Simulation summary

(100) orthorhombic HfSn₂GeO₈ surface in Cmmm, film thickness 9.9 Å
functional: HISS+SOC
EA: 5.02 eV

Li2TiN2 in P-3m1, (11-20) surface, 6.1 Å film
functional: HSE06 hybrid DFT
EA: 1.60 eV

(010) monoclinic AgZnInSe₃ surface in Cm, film thickness 6.2 Å
functional: r²SCAN+D3(BJ)-ATM
EA: 4.17 eV

(112̄0) trigonal YCr₂O₆ surface in P3̄1m, film thickness 9.8 Å
functional: r2SCAN meta-GGA
EA: 5.58 eV